Computed values

When LaPt (Cmcm) (orientation-averaged, single crystal, diffuse surface scattering (p = 0)) is calculated with RPBE + a Boltzmann size-effect model (remark: not checked against measurements; its bulk resistivity comes from a calculation that missed its lab check), the resistivity of a 5 nm wide square wire at 295 K is 43.6 micro-ohm cm, the resistivity of a 10 nm wide square wire at 295 K is 30.3 micro-ohm cm, the resistivity of a 20 nm wide square wire at 295 K is 23.8 micro-ohm cm and the resistivity of a 50 nm wide square wire at 295 K is 20.1 micro-ohm cm.
We ran r2SCAN + a Boltzmann size-effect model on CaCu5-type YCu5 (single-crystalline, (10-10) top surface, in-plane current with I ⟂ [0001], specularity parameter p = 0 at all surfaces) (remark: not checked against measurements; its bulk resistivity comes from a calculation that missed its lab check) and found that its resistivity of a 5 nm wide square wire at 295 K is 30.8 micro-ohm cm, its resistivity of a 10 nm wide square wire at 295 K is 22.2 micro-ohm cm and its resistivity of a 20 nm wide square wire at 295 K is 17.2 micro-ohm cm.
We ran r2SCAN + a Boltzmann size-effect model on CrB-type scandium monosilicide (Cmcm) (single-crystalline, (010) top surface, in-plane current with I ⟂ [001], specularity parameter p = 0 at all surfaces) (remark: not checked against measurements; its bulk resistivity comes from a calculation that missed its lab check) and found that its resistivity of a 5 nm wide square wire at 295 K is 153 micro-ohm cm, its resistivity of a 10 nm wide square wire at 295 K is 99.2 micro-ohm cm and its resistivity of a 20 nm wide square wire at 295 K is 72.3 micro-ohm cm.
When D022 VNi3 (I4/mmm) (single-crystalline, (111) top surface, I ∥ [1-10], specularity parameter p = 0 at all surfaces) is calculated with r2SCAN + a Boltzmann size-effect model (remark: not checked against measurements; its bulk resistivity comes from a calculation that missed its lab check), the resistivity of a 5 nm wide square wire at 295 K is 42.4 micro-ohm cm, the resistivity of a 10 nm wide square wire at 295 K is 27.8 micro-ohm cm and the resistivity of a 20 nm wide square wire at 295 K is 20.5 micro-ohm cm.
When Os2Al3 (I4/mmm) (orientation-averaged, single crystal, diffuse surface scattering (p = 0)) is calculated with RPBE + a Boltzmann size-effect model (remark: not checked against measurements; its bulk resistivity comes from a calculation that missed its lab check), the resistivity of a 5 nm wide square wire at 295 K is 71.9 micro-ohm cm, the resistivity of a 10 nm wide square wire at 295 K is 47.8 micro-ohm cm, the resistivity of a 20 nm wide square wire at 295 K is 35.7 micro-ohm cm and the resistivity of a 50 nm wide square wire at 295 K is 28.6 micro-ohm cm.
When Li2AgIn (F-43m) (single-crystalline, (110) top surface, I ∥ [1-10], specularity parameter p = 0 at all surfaces) is calculated with r2SCAN + a Boltzmann size-effect model (remark: not checked against measurements; its bulk resistivity comes from a calculation that missed its lab check), the resistivity of a 5 nm wide square wire at 295 K is 27.9 micro-ohm cm, the resistivity of a 10 nm wide square wire at 295 K is 17.6 micro-ohm cm and the resistivity of a 20 nm wide square wire at 295 K is 12.4 micro-ohm cm.
When Ni3Sb (Pmmn) ((001) top surface, current in that plane and perpendicular to [100], single crystal with fully diffuse surfaces, with the a axis shorter than b) is calculated with r2SCAN + a Boltzmann size-effect model (remark: not checked against measurements; its bulk resistivity comes from a calculation that missed its lab check), the resistivity of a 5 nm wide square wire at 295 K is 42.0 micro-ohm cm, the resistivity of a 10 nm wide square wire at 295 K is 28.3 micro-ohm cm and the resistivity of a 20 nm wide square wire at 295 K is 21.4 micro-ohm cm.
When Al3Ni (Pnma) (single-crystalline, (011) top surface, I ∥ [100], specularity parameter p = 0 at all surfaces) is calculated with r2SCAN + a Boltzmann size-effect model (remark: not checked against measurements; its bulk resistivity comes from a calculation that missed its lab check), the resistivity of a 5 nm wide square wire at 295 K is 52.3 micro-ohm cm, the resistivity of a 10 nm wide square wire at 295 K is 32.8 micro-ohm cm and the resistivity of a 20 nm wide square wire at 295 K is 23.0 micro-ohm cm.
When WRh3 (P63/mmc) (single-crystalline, (10-10) top surface, in-plane current with I ⟂ [0001], specularity parameter p = 0 at all surfaces) is calculated with r2SCAN + a Boltzmann size-effect model (remark: not checked against measurements; its bulk resistivity comes from a calculation that missed its lab check), the resistivity of a 5 nm wide square wire at 295 K is 46.4 micro-ohm cm, the resistivity of a 10 nm wide square wire at 295 K is 34.8 micro-ohm cm and the resistivity of a 20 nm wide square wire at 295 K is 28.8 micro-ohm cm.
When Rh2Si (Pnma) (single-crystalline, (101) top surface, I ∥ [010], specularity parameter p = 0 at all surfaces) is calculated with r2SCAN + a Boltzmann size-effect model (remark: not checked against measurements; its bulk resistivity comes from a calculation that missed its lab check), the resistivity of a 5 nm wide square wire at 295 K is 99.3 micro-ohm cm, the resistivity of a 10 nm wide square wire at 295 K is 80.8 micro-ohm cm and the resistivity of a 20 nm wide square wire at 295 K is 71.8 micro-ohm cm.
When CsCl-type ruthenium aluminide (orientation-averaged, single crystal, diffuse surface scattering (p = 0)) is calculated with PBEsol + a Boltzmann size-effect model (remark: not checked against measurements; its bulk resistivity comes from a calculation that missed its lab check), the resistivity of a 5 nm wide square wire at 295 K is 17.7 micro-ohm cm, the resistivity of a 10 nm wide square wire at 295 K is 12.0 micro-ohm cm, the resistivity of a 20 nm wide square wire at 295 K is 9.07 micro-ohm cm and the resistivity of a 50 nm wide square wire at 295 K is 7.43 micro-ohm cm.
When ε1-Cu3Ge (Pmmn) (averaged over orientations, single crystal with fully diffuse surfaces, with the a axis shorter than b) is calculated with RPBE + a Boltzmann size-effect model (remark: not checked against measurements; its bulk resistivity comes from a calculation that missed its lab check), the resistivity of a 5 nm wide square wire at 295 K is 29.8 micro-ohm cm, the resistivity of a 10 nm wide square wire at 295 K is 19.6 micro-ohm cm, the resistivity of a 20 nm wide square wire at 295 K is 14.4 micro-ohm cm and the resistivity of a 50 nm wide square wire at 295 K is 11.4 micro-ohm cm.
We ran RPBE + a Boltzmann size-effect model on 211 MAX phase Nb2AlC (orientation-averaged, single crystal, diffuse surface scattering (p = 0)) (remark: not checked against measurements; its bulk resistivity comes from a calculation that missed its lab check) and found that its resistivity of a 5 nm wide square wire at 295 K is 72.3 micro-ohm cm, its resistivity of a 10 nm wide square wire at 295 K is 50.2 micro-ohm cm, its resistivity of a 20 nm wide square wire at 295 K is 39.1 micro-ohm cm and its resistivity of a 50 nm wide square wire at 295 K is 32.7 micro-ohm cm.
We ran PBEsol + a Boltzmann size-effect model on Cu3Au-type ScIr3 (orientation-averaged, single crystal, diffuse surface scattering (p = 0)) (remark: not checked against measurements; its bulk resistivity comes from a calculation that missed its lab check) and found that its resistivity of a 5 nm wide square wire at 295 K is 31.0 micro-ohm cm, its resistivity of a 10 nm wide square wire at 295 K is 24.6 micro-ohm cm, its resistivity of a 20 nm wide square wire at 295 K is 21.4 micro-ohm cm and its resistivity of a 50 nm wide square wire at 295 K is 19.5 micro-ohm cm.
When LaCu2 (P6/mmm) (single-crystalline, (10-11) top surface, in-plane current with I ⟂ [-12-10], specularity parameter p = 0 at all surfaces) is calculated with r2SCAN + a Boltzmann size-effect model (remark: not checked against measurements; its bulk resistivity comes from a calculation that missed its lab check), the resistivity of a 5 nm wide square wire at 295 K is 51.0 micro-ohm cm, the resistivity of a 10 nm wide square wire at 295 K is 35.9 micro-ohm cm and the resistivity of a 20 nm wide square wire at 295 K is 28.5 micro-ohm cm.
We ran RPBE + a Boltzmann size-effect model on D022 TaNi3 (orientation-averaged, single crystal, diffuse surface scattering (p = 0)) (remark: not checked against measurements; its bulk resistivity comes from a calculation that missed its lab check) and found that its resistivity of a 5 nm wide square wire at 295 K is 39.0 micro-ohm cm, its resistivity of a 10 nm wide square wire at 295 K is 24.7 micro-ohm cm, its resistivity of a 20 nm wide square wire at 295 K is 17.4 micro-ohm cm and its resistivity of a 50 nm wide square wire at 295 K is 13.2 micro-ohm cm.